Computed values

Compound & Symmetry & Method & Result \\
\hline
Y-Hg compound YHg & Pm-3m & DFT (r2SCAN) & mean Bader charge on yttrium atoms 1.65 e; mean Bader charge on mercury atoms -1.65 e \\
MnTi(PO₄)₂ & P2₁/m & r2SCAN+U & mean Bader charge on manganese atoms 1.63 e; mean Bader charge on titanium atoms 2.44 e; mean Bader charge on phosphorus atoms 3.88 e; mean Bader charge on oxygen atoms -1.48 e \\
Sc-Hf-Ru-Rh compound ScHfRuRh & F-43m & DFT (r2SCAN) & mean Bader charge on scandium atoms 1.57 e; mean Bader charge on hafnium atoms 1.57 e; mean Bader charge on ruthenium atoms -1.54 e; mean Bader charge on rhodium atoms -1.60 e \\
Sc-Mg-In compound ScMgIn₆ & P4/mmm & DFT (r2SCAN) & mean Bader charge on scandium atoms 1.39 e; mean Bader charge on magnesium atoms 1.49 e; mean Bader charge on indium atoms -0.48 e \\
LaZn3As3 & Ama2 & DFT (r2SCAN) & mean Bader charge on lanthanum atoms 1.64 e; mean Bader charge on zinc atoms 0.57 e; mean Bader charge on arsenic atoms -1.11 e \\
Cs₂RbAlH₆ (cesium rubidium aluminum hydride) & Fm-3m & DFT (r2SCAN) & mean Bader charge on cesium atoms 0.79 e; mean Bader charge on rubidium atoms 0.77 e; mean Bader charge on aluminum atoms 2.34 e; mean Bader charge on hydrogen atoms -0.78 e \\
Lu-Ru compound LuRu & Pm-3m & DFT (r2SCAN) & mean Bader charge on lutetium atoms 1.43 e; mean Bader charge on ruthenium atoms -1.43 e \\
Sr₂CaTi₃O₉ (strontium calcium titanium oxide) & P1 & DFT (r2SCAN) & mean Bader charge on strontium atoms 1.62 e; mean Bader charge on calcium atoms 1.63 e; mean Bader charge on titanium atoms 2.33 e; mean Bader charge on oxygen atoms -1.32 e \\
Tl₂ThAs₂O₆ & C2/m & r2SCAN+rVV10 & mean Bader charge on thallium atoms 0.73 e; mean Bader charge on thorium atoms 2.82 e; mean Bader charge on arsenic atoms 1.75 e; mean Bader charge on oxygen atoms -1.30 e \\
In₂As (indium arsenide) & P-3m1 & r2SCAN+rVV10 & mean Bader charge on indium atoms 0.47 e; mean Bader charge on arsenic atoms -0.94 e \\
Mg₃Ni₉GeC₂ & P-3m1 & DFT (r2SCAN) & mean Bader charge on magnesium atoms 1.60 e; mean Bader charge on nickel atoms -0.25 e; mean Bader charge on germanium atoms -0.42 e; mean Bader charge on carbon atoms -1.08 e \\
Ca₂Co₆P₅ (calcium cobalt phosphide) & I4/mmm & DFT (r2SCAN) & mean Bader charge on calcium atoms 1.37 e; mean Bader charge on cobalt atoms 0.10 e; mean Bader charge on phosphorus atoms -0.67 e \\
Ti-Ta-Rh compound Ti₄TaRh₃ & P4/mmm & DFT (r2SCAN) & mean Bader charge on titanium atoms 1.31 e; mean Bader charge on tantalum atoms -0.79 e; mean Bader charge on rhodium atoms -1.48 e \\
Y-Ni-Al compound Y₄Ni₆Al₂₃ & C2/m & DFT (r2SCAN) & mean Bader charge on yttrium atoms 1.48 e; mean Bader charge on nickel atoms -3.84 e; mean Bader charge on aluminum atoms 0.75 e \\
KPb₂NpBr₈ (potassium lead neptunium bromide) & P2/m & r2SCAN+U & mean Bader charge on potassium atoms 0.85 e; mean Bader charge on lead atoms 1.24 e; mean Bader charge on neptunium atoms 2.01 e; mean Bader charge on bromine atoms -0.67 e \\
K₂TlAgCl₆ (potassium thallium silver chloride) & P2₁/c & r2SCAN+rVV10 & mean Bader charge on potassium atoms 0.87 e; mean Bader charge on thallium atoms 1.34 e; mean Bader charge on silver atoms 0.68 e; mean Bader charge on chlorine atoms -0.63 e \\
wurtzite-stannite Cu₂CdGeS₄ & - & DFT (r2SCAN) & mean Bader charge on copper atoms 0.54 e; mean Bader charge on cadmium atoms 0.95 e; mean Bader charge on germanium atoms 1.36 e; mean Bader charge on sulfur atoms -0.85 e \\
InRhI₆ (indium rhodium iodide) & C2 & r2SCAN+rVV10 & mean Bader charge on indium atoms 1.19 e; mean Bader charge on rhodium atoms 0.33 e; mean Bader charge on iodine atoms -0.25 e \\
CsPb₂AlCl₈ (cesium lead aluminum chloride) & P-1 & r2SCAN+rVV10 & mean Bader charge on cesium atoms 0.89 e; mean Bader charge on lead atoms 1.34 e; mean Bader charge on aluminum atoms 2.47 e; mean Bader charge on chlorine atoms -0.76 e \\
Pd-Cu-Ag compound Pd₉Cu₂Ag & P4/mmm & DFT (r2SCAN) & mean Bader charge on palladium atoms -0.09 e; mean Bader charge on copper atoms 0.32 e; mean Bader charge on silver atoms 0.16 e \\
BaLuCo₄O₇ (barium lutetium cobalt oxide) & Pna2₁ & r2SCAN+U & mean Bader charge on barium atoms 1.60 e; mean Bader charge on lutetium atoms 2.22 e; mean Bader charge on cobalt atoms 1.36 e; mean Bader charge on oxygen atoms -1.32 e \\
Ca-Mg-Pd compound Ca₃Mg₂Pd₄ & C2/m & DFT (r2SCAN) & mean Bader charge on calcium atoms 1.36 e; mean Bader charge on magnesium atoms 1.37 e; mean Bader charge on palladium atoms -1.70 e \\
La-Au-Zn compound La₃AuZn₂ & P4/mmm & DFT (r2SCAN) & mean Bader charge on lanthanum atoms 1.25 e; mean Bader charge on gold atoms -1.54 e; mean Bader charge on zinc atoms -1.11 e \\
Sc-Ru-Cu compound Sc₃Ru₂Cu & Cmmm & DFT (r2SCAN) & mean Bader charge on scandium atoms 1.49 e; mean Bader charge on ruthenium atoms -1.66 e; mean Bader charge on copper atoms -1.16 e \\
Ba3InP3 & Pnma & r2SCAN+rVV10 & mean Bader charge on barium atoms 1.32 e; mean Bader charge on indium atoms 0.69 e; mean Bader charge on phosphorus atoms -1.55 e \\
ScHf2Ir3 & P4/mmm & DFT (r2SCAN) & mean Bader charge on scandium atoms 1.63 e; mean Bader charge on hafnium atoms 1.76 e; mean Bader charge on iridium atoms -1.72 e \\
SrAgGa & C2/m & DFT (r2SCAN) & mean Bader charge on strontium atoms 1.35 e; mean Bader charge on silver atoms -0.76 e; mean Bader charge on gallium atoms -0.60 e \\
Y-Ag-In compound Y₁₁Ag₄In₉ & Cmmm & DFT (r2SCAN) & mean Bader charge on yttrium atoms 1.51 e; mean Bader charge on silver atoms -1.46 e; mean Bader charge on indium atoms -1.19 e \\
RbNpS₂ (rubidium neptunium sulfide) & P6₃/mmc & r2SCAN+rVV10 & mean Bader charge on rubidium atoms 0.80 e; mean Bader charge on neptunium atoms 1.88 e; mean Bader charge on sulfur atoms -1.34 e \\
Zn-In-Bi compound ZnIn₆Bi & C2/m & DFT (r2SCAN) & mean Bader charge on zinc atoms -0.05 e; mean Bader charge on indium atoms 0.05 e; mean Bader charge on bismuth atoms -0.24 e \\
C₁₂H₁₂BrP & C2/m & r2SCAN+rVV10 & mean Bader charge on carbon atoms -0.15 e; mean Bader charge on hydrogen atoms -0.01 e; mean Bader charge on phosphorus atoms 2.69 e; mean Bader charge on bromine atoms -0.72 e \\
RbInMo₂O₈ (rubidium indium molybdenum oxide) & P-3m1 & DFT (r2SCAN) & mean Bader charge on rubidium atoms 0.90 e; mean Bader charge on indium atoms 2.13 e; mean Bader charge on molybdenum atoms 2.74 e; mean Bader charge on oxygen atoms -1.06 e \\